DFT results

DFT-r2SCAN predicts that MAX-phase Ti<sub>2</sub>CGe (uniaxial strain ∥ [0001]: -0.75%) has a volume of 13.2 Å³/atom.